At the r2SCAN+rVV10 level, IrO3 in R-3c shows a crystallographic density Dx of 9.53 g/cm³, a cohesive energy per atom of 4.69 eV/atom and a density of states at the Fermi energy of 0.43 per eV per atom. In experiments on MnF2 (P42/mnm), the density is 3.98 g/cm³ (given as specific gravity) and the cohesive energy is 4.44 eV per atom (heats of formation). At the r²SCAN level, rutile MnF2 in P42/mnm shows a crystallographic density Dx of 3.95 g/cm³, a decomposition energy ΔEd (compound minus competing phases) of -158 meV per atom and a cohesive energy per atom of 4.55 eV/atom. At the r²SCAN level, ZrVP in No. 189 shows a modulus of elasticity in shear of 116 GPa and a Young's modulus E of 284 GPa. According to HSEsol, Ba2Sb2Te5 in P21 has a calculated VBM–CBM gap of 0.51 eV. At the r²SCAN level, W2CuSn in No. 143 shows a crystallographic density Dx of 11.91 g/cm³, a decomposition energy ΔEd (compound minus competing phases) of 69 meV per atom, a cohesive energy per atom of 5.70 eV/atom and a density of states at the Fermi energy of 0.30 per eV per atom. According to HSE06, 1T-TiS2 has a calculated minimum direct band gap of 1.11 eV. According to r2SCAN+rVV10, Pt2Ga2Te5 in P-3m1 has a V/N of 27.0 A^3/atom. According to r2SCAN+DMFT at 600 K, paramagnetic, CaMn2F6 in No. 60 has a max. local √⟨m_z²⟩ (DMFT) of 4.93 μB, a largest long-lived local moment along one axis in paramagnetic DMFT of 4.93 μB and a paramagnetic DFT+DMFT gap of 6.3 eV.